According to r²SCAN+rVV10, Sn-119 Moessbauer spectrometry of monoclinic CrRbS4Sn (space group Pm, monoclinic) has a Sn Mössbauer isomer shift with respect to CaSnO3 or SnO2 of 1.16 mm/s, a nuclear quadrupole splitting of Sn of 0.19 mm/s, an EFG tensor eigenvalue Vzz for Sn of -2.26 ×10²¹ V/m² and a Sn quadrupolar asymmetry parameter ηQ of 0.39.
According to DFT-r2SCAN, Sn-119 Moessbauer spectrometry of tetragonal Ni2SnTm2 (space group P4/mbm, tetragonal) has a Sn Mössbauer isomer shift with respect to CaSnO3 or SnO2 of 1.70 mm/s, a nuclear quadrupole splitting of Sn of -0.88 mm/s, an EFG tensor eigenvalue Vzz for Sn of 10.6 ×10²¹ V/m² and a Sn quadrupolar asymmetry parameter ηQ of 0.00.
According to r²SCAN+rVV10, Sn-119 Moessbauer spectrometry of rhombohedral SnTe8Ti4 (space group R-3m, rhombohedral) has a Sn Mössbauer isomer shift with respect to CaSnO3 or SnO2 of 3.47 mm/s, a nuclear quadrupole splitting of Sn of 0.17 mm/s, an EFG tensor eigenvalue Vzz for Sn of -2.06 ×10²¹ V/m² and a Sn quadrupolar asymmetry parameter ηQ of 0.00.
According to r²SCAN+rVV10, Sn-119 Moessbauer spectrometry of trigonal Cl6Mg2Sn (space group P-31m, trigonal) has a Sn Mössbauer isomer shift with respect to CaSnO3 or SnO2 of 4.42 mm/s, a nuclear quadrupole splitting of Sn of 0.07 mm/s, an EFG tensor eigenvalue Vzz for Sn of -0.87 ×10²¹ V/m² and a Sn quadrupolar asymmetry parameter ηQ of 0.00.